Within r2SCAN, an In atom (bonded to 5 O; to 6 O without the defect; 3.19 Å from the defect) at interstitial H (charge +1; as a hydroxyl; nearest metals Zn at 2.6 Å, In at 2.7 Å, In at 3.0 Å, In at 3.0 Å and In at 3.0 Å) in a-InGaZnO (In:Ga:Zn = 2:1:1) (remark: not checked against measurements; a learned potential made the glass; includes a lasting rearrangement of the glass; without the cell's charged background, about 0.2 eV higher per unit of positive charge; with the core hole its sign may differ) is found to have an initial-state In 1s core-level shift (CLS) from the mean In binding energy in the defect-free film of 0.67 eV and a defect-induced initial-state shift in the In 1s binding energy of the same atom of 0.17 eV.
Within r2SCAN, an In atom (bonded to 5 O; 2.68 Å from the defect) at interstitial H (charge +1; as a hydroxyl; nearest metals Ga at 2.2 Å, Zn at 2.4 Å, Zn at 2.4 Å, Zn at 2.5 Å and In at 2.7 Å) in amorphous InGaZnO4 generated with a cooling rate of 3 K/ps (remark: not checked against measurements; a learned potential made the glass; without the cell's charged background, about 0.2 eV higher per unit of positive charge; with the core hole its sign may differ) is found to have an initial-state In 1s core-level shift (CLS) from the mean In binding energy in the defect-free film of 0.47 eV and a defect-induced initial-state shift in the In 1s binding energy of the same atom of 0.14 eV.
Within r2SCAN, an In atom (bonded to 6 O; 2.96 Å from the defect) at interstitial H (charge +1; as a hydroxyl; nearest metals In at 2.5 Å, In at 2.5 Å, In at 2.8 Å, In at 3.0 Å and In at 3.1 Å) in amorphous ternary oxide containing indium and gallium in a mole ratio of 2 to 1 (remark: not checked against measurements; a learned potential made the glass; without the cell's charged background, about 0.2 eV higher per unit of positive charge; with the core hole its sign may differ) is found to have an initial-state In 1s core-level shift (CLS) from the mean In binding energy in the defect-free film of 0.47 eV and a defect-induced initial-state shift in the In 1s binding energy of the same atom of 0.12 eV.
An In atom (bonded to 5 O; 2.66 Å from the defect) at interstitial H (charge -1; as a hydroxyl; nearest metals In at 2.6 Å, In at 2.7 Å, In at 2.8 Å, In at 2.8 Å and In at 2.9 Å) in a-In2O3 was studied in r2SCAN (remark: not checked against measurements; a learned potential made the glass; metals trap two of the electrons, and in HSE06 such forms are almost never as stable as charge +1; includes a lasting rearrangement of the glass; without the cell's charged background, about 0.2 eV higher per unit of positive charge; with the core hole its sign may differ), where its initial-state In 1s core-level shift (CLS) from the mean In binding energy in the defect-free film equals 0.13 eV and its defect-induced initial-state shift in the In 1s binding energy of the same atom equals 0.41 eV.
Within r2SCAN, an In atom (bonded to 4 O; to 6 O without the defect; 3.30 Å from the defect) at interstitial H (charge -1; as a hydroxyl; nearest metals Ga at 2.5 Å, In at 2.6 Å, Ga at 2.8 Å, In at 2.9 Å and Ga at 2.9 Å) in amorphous ternary oxide containing indium and gallium in a mole ratio of 1 to 2 (remark: not checked against measurements; a learned potential made the glass; metals trap two of the electrons, and in HSE06 such forms are almost never as stable as charge +1; includes a lasting rearrangement of the glass; without the cell's charged background, about 0.2 eV higher per unit of positive charge; with the core hole its sign may differ) is found to have an initial-state In 1s core-level shift (CLS) from the mean In binding energy in the defect-free film of 0.31 eV and a defect-induced initial-state shift in the In 1s binding energy of the same atom of 0.35 eV.
An In atom (bonded to 5 O; 3.21 Å from the defect) at an O vacancy holding one H (charge +1; as H on metal; the missing O was bonded to 3 In; nearest metals In at 2.0 Å, In at 2.5 Å, In at 3.2 Å, In at 3.3 Å and Ga at 3.5 Å) in a-InGaZnO (In:Ga:Zn = 3:2:1) was studied in r2SCAN (remark: not checked against measurements; a learned potential made the glass; without the cell's charged background, about 0.2 eV higher per unit of positive charge; with the core hole its sign may differ), where its initial-state In 1s core-level shift (CLS) from the mean In binding energy in the defect-free film equals 0.12 eV and its defect-induced initial-state shift in the In 1s binding energy of the same atom equals -0.06 eV.
Within r2SCAN, an In atom (bonded to 6 O; to 5 O without the defect; 3.63 Å from the defect) at an O vacancy (charge +2; the missing O was bonded to 5 Zn; nearest metals Zn at 2.0 Å, Zn at 2.1 Å, Zn at 2.1 Å, Zn at 2.5 Å and Zn at 2.5 Å) in amorphous ternary oxide containing indium and zinc in a mole ratio of 1 to 2 (remark: not checked against measurements; a learned potential made the glass; includes a lasting rearrangement of the glass; without the cell's charged background, about 0.2 eV higher per unit of positive charge; with the core hole its sign may differ) is found to have an initial-state In 1s core-level shift (CLS) from the mean In binding energy in the defect-free film of -0.21 eV and a defect-induced initial-state shift in the In 1s binding energy of the same atom of -0.43 eV.
Within r2SCAN, an In atom (bonded to 6 O; 3.04 Å from the defect) at interstitial H (charge -1; as a hydroxyl; nearest metals Zn at 2.4 Å, In at 2.5 Å, Zn at 2.7 Å, In at 2.9 Å and In at 3.0 Å) in a-InGaZnO (In:Ga:Zn = 2:1:2) (remark: not checked against measurements; a learned potential made the glass; it may ionize in a larger cell; metals trap two of the electrons, and in HSE06 such forms are almost never as stable as charge +1; without the cell's charged background, about 0.2 eV higher per unit of positive charge; with the core hole its sign may differ) is found to have an initial-state In 1s core-level shift (CLS) from the mean In binding energy in the defect-free film of -0.05 eV and a defect-induced initial-state shift in the In 1s binding energy of the same atom of 0.17 eV.
Within r2SCAN, an In atom (bonded to 5 O; 3.60 Å from the defect) at an O vacancy (charge +2; the missing O was bonded to 4 In; nearest metals In at 1.8 Å, In at 2.4 Å, In at 2.9 Å, In at 3.0 Å and Zn at 3.2 Å) in amorphous In-Zn oxide (In:Zn = 5:1) (remark: not checked against measurements; a learned potential made the glass; without the cell's charged background, about 0.2 eV higher per unit of positive charge; with the core hole its sign may differ) is found to have an initial-state In 1s core-level shift (CLS) from the mean In binding energy in the defect-free film of -0.26 eV and a defect-induced initial-state shift in the In 1s binding energy of the same atom of -0.08 eV.
Within r2SCAN, an In atom (bonded to 5 O; 3.80 Å from the defect) at an O vacancy with one H 3.5 Å away (charge -1; as H on metal; the missing O was bonded to 1 In and 3 Zn; the metals nearest to the vacant site are Zn at 1.5 Å, Zn at 2.0 Å, Zn at 2.1 Å, In at 2.1 Å and In at 3.5 Å) in amorphous ternary oxide containing indium and zinc in a mole ratio of 1 to 3 (remark: not checked against measurements; a learned potential made the glass; it may ionize in a larger cell; metals trap two of the electrons, and in HSE06 such forms are almost never as stable as charge +1; without the cell's charged background, about 0.2 eV higher per unit of positive charge; with the core hole its sign may differ) is found to have an initial-state In 1s core-level shift (CLS) from the mean In binding energy in the defect-free film of 0.19 eV and a defect-induced initial-state shift in the In 1s binding energy of the same atom of -0.10 eV.
An In atom (bonded to 6 O; 3.96 Å from the defect) at an O vacancy holding one H (charge -1; as H on metal; the missing O was bonded to 1 In and 2 Zn; nearest metals Zn at 1.6 Å, Zn at 1.8 Å, In at 1.8 Å, In at 2.8 Å and Zn at 2.8 Å) in a-InGaZnO (In:Ga:Zn = 1:1:4) was studied in r2SCAN (remark: not checked against measurements; a learned potential made the glass; metals trap two of the electrons, and in HSE06 such forms are almost never as stable as charge +1; without the cell's charged background, about 0.2 eV higher per unit of positive charge; with the core hole its sign may differ), where its initial-state In 1s core-level shift (CLS) from the mean In binding energy in the defect-free film equals -0.01 eV and its defect-induced initial-state shift in the In 1s binding energy of the same atom equals -0.07 eV.
An In atom (bonded to 6 O; 3.77 Å from the defect) at an O vacancy with one H 2.1 Å away (charge -1; as H on metal; the missing O was bonded to 3 Ga; the metals nearest to the vacant site are Ga at 1.7 Å, In at 1.7 Å, Ga at 2.7 Å, Ga at 3.3 Å and Ga at 3.4 Å) in amorphous ternary oxide containing indium and gallium in a mole ratio of 1 to 1 was studied in r2SCAN (remark: not checked against measurements; a learned potential made the glass; metals trap two of the electrons, and in HSE06 such forms are almost never as stable as charge +1; includes a lasting rearrangement of the glass; without the cell's charged background, about 0.2 eV higher per unit of positive charge; with the core hole its sign may differ), where its initial-state In 1s core-level shift (CLS) from the mean In binding energy in the defect-free film equals -0.32 eV and its defect-induced initial-state shift in the In 1s binding energy of the same atom equals -0.05 eV.
Within r2SCAN, an In atom (bonded to 5 O and 1 H; to 5 O without the defect; 1.93 Å from the defect) at an O vacancy with one H 3.9 Å away (charge +1; as H on metal; the missing O was bonded to 1 In and 3 Zn; the metals nearest to the vacant site are Zn at 2.0 Å, Zn at 2.1 Å, Zn at 2.4 Å, In at 2.5 Å and In at 3.0 Å) in a-InGaZnO (In:Ga:Zn = 3:1:1) (remark: not checked against measurements; a learned potential made the glass; without the cell's charged background, about 0.2 eV higher per unit of positive charge; with the core hole its sign may differ) is found to have an initial-state In 1s core-level shift (CLS) from the mean In binding energy in the defect-free film of 0.05 eV and a defect-induced initial-state shift in the In 1s binding energy of the same atom of -0.06 eV.
An In atom (bonded to 5 O; 3.89 Å from the defect) at an O vacancy (charge +2; the missing O was bonded to 2 In and 1 Zn; nearest metals Zn at 1.7 Å, In at 2.5 Å, In at 2.6 Å, In at 3.4 Å and In at 3.5 Å) in amorphous In-Ga-Zn oxide (In:Ga:Zn = 10:1:1) was studied in r2SCAN (remark: not checked against measurements; a learned potential made the glass; without the cell's charged background, about 0.2 eV higher per unit of positive charge; with the core hole its sign may differ), where its initial-state In 1s core-level shift (CLS) from the mean In binding energy in the defect-free film equals 0.17 eV and its defect-induced initial-state shift in the In 1s binding energy of the same atom equals -0.07 eV.
Within r2SCAN, an In atom (bonded to 5 O; 2.46 Å from the defect) at interstitial H (charge +1; as a hydroxyl; nearest metals Zn at 2.2 Å, In at 2.5 Å, Zn at 2.5 Å, In at 2.5 Å and In at 2.6 Å) in a-InGaZnO (In:Ga:Zn = 5:1:6) (remark: not checked against measurements; a learned potential made the glass; without the cell's charged background, about 0.2 eV higher per unit of positive charge; with the core hole its sign may differ) is found to have an initial-state In 1s core-level shift (CLS) from the mean In binding energy in the defect-free film of -0.05 eV and a defect-induced initial-state shift in the In 1s binding energy of the same atom of -0.01 eV.
Within r2SCAN, an In atom (bonded to 6 O; 3.99 Å from the defect) at interstitial H (charge -1; as a hydroxyl; nearest metals Zn at 2.5 Å, Zn at 2.5 Å, In at 2.6 Å, In at 2.9 Å and In at 3.1 Å) in amorphous In-Zn oxide (In:Zn = 1:1) (remark: not checked against measurements; a learned potential made the glass; it may ionize in a larger cell; metals trap two of the electrons, and in HSE06 such forms are almost never as stable as charge +1; includes a lasting rearrangement of the glass; without the cell's charged background, about 0.2 eV higher per unit of positive charge; with the core hole its sign may differ) is found to have an initial-state In 1s core-level shift (CLS) from the mean In binding energy in the defect-free film of 0.10 eV and a defect-induced initial-state shift in the In 1s binding energy of the same atom of -0.03 eV.